Calculated properties

When a (110)-oriented film of Y3Au2Zn (thickness: approx. 13 Å) is calculated with HSE06, the computed band gap is 0.00 eV. When an Y6RuGa2(10-10) slab (space group P-62m) (6.7 Å slab) is calculated with r2SCAN, the density of states within about 0.2 eV of the Fermi level is 1.193 states/eV per atom. When a Ta4Al5(100) slab (space group I4/mmm) (8.8 Å slab) is calculated with r2SCAN+SOC, the surface energy is 2.08 J/m². When a zinc-on-cobalt substitution (Zn_Co) in Mn3CoSi4 (space group R3) (1 out of 4) is calculated with r2SCAN+rVV10, the density of states within about 0.4 eV of the Fermi level is 0.461 states/eV per atom, the spin polarisation near the Fermi level is -42.98 %, the net spin moment of the cell is 22 μB and the largest spin moment on one atom is 2.334 μB. When a neutral missing gallium atom (v_Ga) (site 1 of 2) in In3Ga2Al3N8 (space group Cmm2) (32-site supercell) is calculated with r2SCAN (remark: doubtful: the cell, or its vacuum, may be too small for this result), the mean outward shift of the defect site's first shell of neighbours is 0.564 Å and the largest shift of a host atom is 0.875 Å. When a (11-20)-oriented film of SrIn2SnO6 (~11 Å thick, indexed on the ordered crystal's axes, outermost O replaced by S) is calculated with HSEsol, the electron affinity is 4.53 eV. We ran LDA on a NbV2C2(11-20) slab (space group R-3m) (7.5 Å slab) and found that its work function is 3.60 eV. When a selenium-on-iodine substitution (Se_I) in Cs5Br3I2 (space group C2/m) (1 out of 6) is calculated with PBEsol, the net spin moment of the cell is 1 μB and the largest spin moment on one atom is 0.860 μB.